Simulation summary

- CaInGa [P-6m2]: r2SCAN mean Bader basin volume (Ca) 14.7 Å³, mean Bader basin volume (In) 31.0 Å³, mean Bader basin volume (Ga) 26.2 Å³
- KLaUS4 [Imma]: r2SCAN+rVV10 mean Bader basin volume (K) 22.7 Å³, mean Bader basin volume (La) 22.2 Å³, mean Bader basin volume (U) 20.4 Å³, mean Bader basin volume (S) 36.8 Å³